{"compound": "dried a-SiO2 with strained, exposed Si sites and 1.4 free OH/nm²", "system": "reaction O-H* + Ge2H6 → O-GeH2(GeH3)* + H2, lateral cell area: 1.45 nm²", "method": "r²SCAN+rVV10", "remark": "this method missed its lab check on barriers; one patch of a glass that a learned potential made; the slab has a lower form", "energy barrier with respect to the adsorbed state [eV]": 2.02, "apparent activation energy relative to the separated reactants [eV]": 1.50}
{"compound": "H-passivated Si(001)-(2×1) with rebonded SB step edges", "system": "reaction SiCl2(g) + H* → SiHCl2* (insertion in a surface bond) at a surface Si atom that is rebonded to a step, 4.73 nm² slab cell", "method": "r²SCAN+rVV10", "remark": "not checked against measurements", "activation energy with respect to the adsorbed reactant [eV]": 0.62, "TS energy vs. separated reactants [eV]": -0.09, "reverse activation energy [eV]": 1.99, "ΔE‡_overall, largest rise from any state to a subsequent one [eV]": 0.62}